Measurements on V6O13 (phase not stated) find a band gap of 0.12 eV (100 K, insulating phase, approximate, angle-integrated photoemission gap, soft X-ray photoemission). When monoclinic V6O13 (C2/m) is calculated with DFT (r2SCAN), the theoretical band gap is 0.00 eV.